DFT results

| compound | system | functional | remark | O 1s XPS binding energy shift (initial-state approximation) referenced to the mean of all O sites in the defect-free film [eV] | initial-state contribution to the O 1s binding energy shift, referenced to the same atom with no defect present [eV] |
|---|---|---|---|---|---|
| a-InGaZnO4 obtained at a quenching rate of 3 K ps⁻¹ | O atom (bonded to 1 In, 1 Ga and 1 Zn; 3.85 Å from the defect) at interstitial H (charge -1; as a hydroxyl; nearest metals Ga at 2.4 Å, Zn at 2.5 Å, Zn at 2.9 Å, Zn at 2.9 Å and Ga at 3.1 Å) | DFT-r2SCAN | not checked against measurements; a learned potential made the glass; metals trap two of the electrons, and in HSE06 such forms are almost never as stable as charge +1; without the cell's charged background, about 0.2 eV higher per unit of positive charge; with the core hole its sign may differ | -0.08 | 0.22 |